Calculated properties

Compound	Symmetry	Functional	Modulus of rigidity (G) [GPa]	Modulus of elasticity in tension [GPa]
HfMgN2	#166	DFT-PBEsol	140	337
Ni3Cu2Al5	P4/mmm	DFT-r2SCAN	79	205
AgRhMg2Sb2	#122	r²SCAN+rVV10	30	80
CuY2LuO6	#67	DFT-r2SCAN	56	149
CeAl4	I4/mmm	DFT-PBEsol	33	86
Bi9Lu6PbTe24	#8	r²SCAN+rVV10	17	44
Zn2Co13GeN3	#12	DFT-r2SCAN	103	267
TiScN	#216	DFT-r2SCAN	66	170
Ta3GaGe4As	C2	DFT-r2SCAN	113	274
Ti4KGeO2Te2	#99	DFT-r2SCAN	34	84
MnS2O8	#147	r²SCAN+U+rVV10	37	83
LiGeSi2As3	#62	r²SCAN+rVV10	17	43
Mo2ZnLi2O8	#1	r²SCAN+U	13	33
In7Te10	#155	r²SCAN+rVV10	12	30
Pt2Li	#164	r²SCAN+D4	68	179
Ti4LiS8	#216	DFT-r2SCAN	29	74